amorphous phase of In-Ga-Zn-O with 1:4:1 cation stoichiometry, Ga atom (bonded to 4 O; 2.97 Å from the defect) at interstitial H (charge -1; as H on metal; nearest metals Ga at 1.6 Å, Zn at 2.4 Å, Ga at 2.8 Å, Zn at 2.9 Å and Ga at 3.0 Å) by r2SCAN meta-GGA (remark: not checked against measurements; a learned potential made the glass; usually not the lowest form at this charge; without the cell's charged background, about 0.2 eV higher per unit of positive charge; with the core hole its sign may differ) → initial-state ΔBE(Ga 1s) vs. the Ga mean in the defect-free film -0.16 eV, initial-state Ga 1s core-level shift (CLS) from the same atom's binding energy in the pristine structure -0.29 eV
gaseous Mo(CH3O)I3 by r²SCAN-D4//ωB97X-D3(BJ) (remark: the singlet is spin-contaminated, so the true gap may be twice this) → singlet–triplet gap (E_S − E_T) 37.6 kJ mol⁻¹
reaction Rh(CH3C(O)CHC(CH2)O)(acac)2* → Rh(acac)2* + CH3C(O)CHC(CH2)O* on Rh(111) precovered with 23.5 B per nm², 1.57 nm² cell, acac: acetylacetonate by optB88-vdW//rev-vdW-DF2 (remark: the same calculation in rev-vdW-DF2 missed its lab check on clean surfaces' barriers; the surface itself rearranges; the layer rearranges into a higher form than its reference, and a lower one may exist; the layer has a lower arrangement that the search missed; counts from the reactant's rearranged layer; the search may have missed a lower arrangement of the layer) → reverse activation barrier from the separately adsorbed products 3.31 eV
the gas-phase ligand exchange Ti(CH3)CpCl2 + Al(CH3)3 → Ti(CH3)2CpCl + Al(CH3)2Cl by ωB97X-D3(BJ) → d(Ti–C) of the new bond in the first product 2.07 Å, MBO of the newly formed Ti–C bond in product 1 1.15, charge on Ti in the first product from Hirshfeld population analysis 0.40 e, Al-Cl distance (new bond, second product) 2.11 Å, MBO(Al–Cl) for the new bond in the second product 1.14, charge on the aluminum centre in the second product by Hirshfeld partitioning 0.58 e
SiH₂I₂* → SiH₂I* + I* on tetragonal MoSi₂(112), Si-terminated, 4.0 PF₃ nm⁻² precoverage, 1.24 nm² cell by RPBE//rev-vdW-DF2 (remark: the layer has a lower arrangement that the search missed; the surface itself rearranges; counts from the reactant's rearranged layer; the top may be too high, as its layer is in a higher form than the reactant's; the search may have missed a lower arrangement of the layer; any barrier to entering the layer is left out; only an estimate, as no saddle converged) → TS energy vs. gas-phase reactant 1.15 eV
4H-silicon carbide, pair made of a silicon vacancy and phosphorus on the silicon site, on the hexagonal site of Si and the quasi-cubic site of Si, net spin 2 μB at charge +1 and 3 μB at charge 0, in a metastable form at charge +1 by HSE06 hybrid DFT (remark: the same atoms are lower as another defect; may be a broken-symmetry spin state; the spin is unsure; such values missed their lab check) → photoluminescence linewidth at 0 K for recombination of a conduction-band electron with the defect in charge state +1 0.32 eV, spectral width of the emission at T = 0 K (h⁺ capture, initial q = 0) 0.34 eV
solid C9H27Ge3P (SMILES [CH3][Ge]([CH3])([CH3])[P]([Ge]([CH3])([CH3])[CH3])[Ge]([CH3])([CH3])[CH3]), molecular crystal, space group P21/c, 4 formula units per primitive cell, hypothetical packing copied from the Si analogue by r²SCAN+rVV10//rev-vdW-DF2 (remark: the same calculation in rev-vdW-DF2 missed its lab check on differences between like compounds; melting and decomposition are ignored) → log₁₀(P_sat/Pa) at 0 °C -0.7, log₁₀(P_sat/Pa) at 25 °C 0.7, log₁₀(P_sat/Pa) at 50 °C 1.9, log₁₀(P_sat/Pa) at 100 °C 3.7, sublimation temperature T_sub at a vapour pressure of 1 mmHg 330 K
amorphous In-Ga oxide (In:Ga = 2:1), 24 Ga atoms, defect-free, quenched sample 4 by r2SCAN meta-GGA (remark: not checked against measurements; a learned potential made the glass) → SD over atoms of the Ga 1s chemical shift (initial state) 0.21 eV, minimum initial-state ΔBE(Ga 1s) referenced to the average BE -0.42 eV, highest initial-state Ga 1s core-level shift (CLS) with respect to the atoms' mean binding energy 0.48 eV
Ni(CO)4 adsorbed on Ni-terminated δ-Ni2Si(100) (axes b < a < c) precovered with 13.4 Si per nm², 1.05 nm² cell by RPBE//rev-vdW-DF2 (remark: the same calculation in rev-vdW-DF2 missed its lab check on clean surfaces; the surface itself rearranges) → E_ads (negative if bound) 0.22 eV
surface-fluorinated α-Al₂O₃(0001), 10.2 F nm⁻², reaction Al(CH3CN)2* + 3 F* → Al vacancy + AlF3(CH3CN)2(g) at a top Al atom (originally bonded to 3 F and 3 O), in a rebuilt form of the surface, 1.37 nm² cell by rev-vdW-DF2//r²SCAN+rVV10 (remark: not checked against measurements; a state may be metastable; the surface has many rebuilt forms, and lower ones may exist) → energy change on desorption of the etch product 5.14 eV
zinc-blende GaP in F-43m, N on P's site next to a vacancy of P, charge +1 by r2SCAN meta-GGA → Bader partial charge q on one gallium atom lying 1.5 Å from the defect center 0.94 e, average net Bader charge of 2 gallium atoms at a distance of 2.8 Å from the defect centre 0.96 e, Bader partial charge q on one gallium atom lying 2.9 Å from the defect center 0.51 e, Bader partial charge q on one phosphorus atom lying 3.1 Å from the defect center -0.79 e, average net Bader charge of 2 phosphorus atoms at a distance of 3.2 Å from the defect centre -0.79 e, Bader partial charge q on one gallium atom lying 3.3 Å from the defect center 0.69 e
hexagonal lanthanum oxide, pair made of yttrium on the lanthanum site and aluminum on the lanthanum site, charge -1, spin 1/2, about Cs symmetry, nucleus: Al with 4 O at 1.78 to 1.82 Å, 1 Y at 3.19 Å and 2 La at 3.24 Å, part of the defect, 3.19 Å from the atom with the most spin by HSE06 hybrid DFT (remark: the isotropic part lacks core polarization) → smallest-magnitude principal component of A(²⁷Al) 16.3 MHz, aluminum-27 A-tensor principal value ranked second by magnitude 16.5 MHz, largest-magnitude principal value of the ²⁷Al hyperfine tensor 17.7 MHz
Al+V co-substituted HfO₂ with the tetragonal P42/nmc structure (cation-site fractions: 9.38% Al, 9.38% V), stress-free, one quasi-random Hf26Al3V3O64 cell by r²SCAN+rVV10 (remark: this method missed its lab check; the tetragonal cell is distorted, and is tetragonal only on average) → relative energy (polar Pca2_1 phase = 0) -38.4 meV per formula unit
a shorted capacitor of tetragonal (P4mm) PbTiO3 (001) between Co-ended CoAl(001) electrodes, 16 cation planes thick, ending in TiO2 below and PbO above, CsCl-type CoAl strained to fit the film, abrupt single-domain model, at the bottom electrode by LDA on r²SCAN+rVV10 geometries (remark: the same calculation in r2SCAN+rVV10 missed its lab check; carriers spilled into the film in r2SCAN+rVV10, so barriers and fields reflect a pinned band edge, not the interface; sensitive to spin; includes any change in the interface's bonding) → change in electron barrier height on polarisation reversal (pointing away from the electrode minus towards it) 0.99 eV
In(CH₃)₃ + HBr → In(CH₃)₂Br + CH₄ (gas-phase protonolysis) by ωB97M-V//ωB97X-D3(BJ) (remark: this method missed its lab check on activation energies) → ΔH‡ (298 K, singlet path, vs. separated reactants) 7.4 kJ mol⁻¹
aluminum nitride, nitrogen self-interstitial, charge +3, Cs symmetry, local vibrational mode: the only one, mainly a stretch of N-N by r2SCAN meta-GGA → harmonic wavenumber 2124 1/cm, harmonic LVM frequency (defect nitrogen as ¹⁵N instead of ¹⁴N) 2090 1/cm, harmonic LVM frequency (¹⁵N instead of ¹⁴N on one atom 1.13 Å away from the defect nitrogen) 2087 1/cm